DFT results

Q: What does DFT-PBEsol give for Br3CsK2 (P-3m1, #164)?
A: The hole mass (harmonic mean over directions) is 1.381 m_e.

Q: What does DFT (LDA) give for Cu2SeSiTe2 (Cmc21, #36)?
A: The hole mass (harmonic mean over directions) is 0.498 m_e.